compound  system  theory  remark  result
freestanding (100)-oriented tetragonal HfO2 (P42/nmc) thin film with a thickness of 8 cation layers  indexed on a 3.6 × 3.6 × 5.2 Å cell, with 3 × (O replaced by NH) on each face per 37 Å² cell  LDA on r²SCAN+rVV10 geometries  not checked against measurements; it may have no barrier to the lower form; only metastable  surface formation energy (mean of both faces, relative to the crystal and free NH3 and H2O at 0 K) 2.87 J/m^2; energy measured from bulk monoclinic (P21/c) and reservoirs of free NH3 and H2O at 0 K 938.3 meV per cation
free-standing (101) slab of monoclinic (P21/c) ZrO2 with 5 cation layers  bare  HSE06 on r²SCAN+rVV10 geometries  not checked against measurements  surface formation energy (mean of both faces) 1.56 J/m^2; energy with respect to the bulk monoclinic (P21/c) phase 807.4 meV per cation; abs(E_vac(top face) − E_vac(bottom face)) 0.00 eV